Simulation summary

| crystal | theory | Hirshfeld charge of the gallium atom in the product [e] | Hirshfeld charge of the germanium atom in the product [e] |
|---|---|---|---|
| the gas-phase insertion GaF3 + GeH2 → Ga(GeH2F)F2 | ωB97X-D3(BJ) | 0.59 | 0.34 |